DFT results

When V5O9 (C2/c) is calculated with r2SCAN, the largest atom-resolved magnetic moment is 1.29 μB, the magnetisation μ_0M is 0.56 T, the magnitude of the spin polarization at the Fermi level is 100 % and the energy advantage of parallel spin alignment over the best alternative arrangement is 8 meV per magnetic atom.

When OsPr6Br10 (P-1) is calculated with r2SCAN+rVV10 (remark: 4f moments left out; the magnetic order is undecided), the magnetic moment is 0.12 μB/atom.

We ran r2SCAN+rVV10 on Ti3Mg5Li2O5N3F2 (P4mm) and found that its ΔE_f is -2.74 eV/atom.

When MgSbF5 (P2_1/c) is calculated with r2SCAN, the computed band gap is 4.71 eV.